First-principles data

We ran DFT (LDA) on Rb3Ca2Cl7 (rubidium calcium chloride) (I4/mmm) and found that its hole effective mass m_h* harmonically averaged over directions is 2.032 m_e.
When RbCdGeAs2 (P-1) is calculated with DFT (LDA) (remark: doubtful), the hole effective mass m_h* harmonically averaged over directions is 0.795 m_e.